Computed values

Formula  Symmetry  System  Functional  Computed energy band gap [eV]  measured
Co₂TaTi  P4/mmm, #123  (110) surface, 8.0 Å film  HSE06  0.00  -
Rh₂Ti₂Y  I4/mmm, #139  -  HSE06  0.00  -
GaAl₄Zn₃  R3̄m, #166  -  HISS  0.00  -
BiPd₂  Cmc2₁, #36  (110) surface, 10.1 Å film  r²SCAN+SOC  0.00  bulk BiPd2 (phase not stated): band gap 0 eV (a metal, no gap)
NiPdF₆  R3̄, #148  -  HSE12  3.75  -
Sn₂SiGe₃Se₁₂  P1, #1  -  HSE06  2.17  -
Pb4SSe2Te  R3m  (11-20) surface, 4.3 Å film  HSE03  1.96  -
Au₃Sb₂  R3̄m, #166  (112̄0) surface, 7.9 Å film  HSE06  0.00  -